{"compound": "Ag5Pd6Mg", "space_group": "C2/m", "system": "neutral Pd vacancy (VPd) (next to 6 Ag, 2 Mg and 4 Pd), 36-atom cell, from the pure elements", "method": "PBEsol", "formation energy [eV]": 1.29}
{"compound": "AlFeSr2O6", "space_group": "P4/mmm", "system": "Ge substituting for Al (GeAl), 1 in 4", "method": "r2SCAN+rVV10", "substitution energy [eV]": 2.09}
{"compound": "CuSc5Se6S2", "space_group": "R3m", "method": "HSE06", "density [g/cm³]": 4.156, "mean distance to the nearest neighbour [Å]": 2.509, "lattice constant a [Å]": 7.747, "lattice constant c [Å]": 19.05, "mean distance from S to its 4 nearest neighbours [Å]": 2.556, "mean distance from Se to its 4 nearest neighbours [Å]": 2.661}
{"compound": "BiLa2Te", "space_group": "R-3m", "system": "(11-20) slab, 4.6 Å film", "method": "HSE06", "remark": "doubtful: it includes the strain energy of another functional's geometry", "surface energy [J/m2]": 0.75}
{"compound": "RhV3Ta4", "space_group": "P4/mmm", "system": "Ti substituting for vanadium (Ti_V) (site 3 of 3), 1 in 12", "method": "mBEEF", "density of states within about 0.4 eV of the Fermi level [states/eV per atom]": 1.111}
{"compound": "Pd5AuAs", "space_group": "P4/mmm", "system": "In substituting for Pd (11-fold site), 1 in 20", "method": "PBEsol", "substitution energy [eV]": -0.10}
{"compound": "MoTa", "space_group": "C2/m", "system": "(100) slab, 11.9 Å film", "method": "EAM (force field)", "surface energy [J/m2]": 2.55}
{"compound": "MgZn3SSe3", "space_group": "Cm", "system": "(010) surface, 10.0 Å film", "method": "r2SCAN+D4", "ionization energy [eV]": 6.19}
{"compound": "Sn2InFe3", "space_group": "Cmmm", "method": "HSE06", "remark": "not the ground state", "volume [Å³/atom]": 19.3}
{"compound": "kesterite ZnCu2GeTe4", "system": "Fe substituting for Ge (FeGe), 1 in 4", "method": "PET-OMat-S (machine-learned potential)", "substitution energy [eV]": 0.80}
{"compound": "InKO2", "space_group": "P63/mmc", "method": "HSE06", "volume [Å³/atom]": 14.5}
{"compound": "Co3Si", "system": "(100) slab, about 8 Å thick, with Rh for the outermost Co", "method": "HSE06", "density of states within about 0.2 eV of the Fermi level [states/eV per atom]": 0.246, "spin polarisation near the Fermi level [%]": 25.20, "largest spin moment on one atom [μB]": 1.863}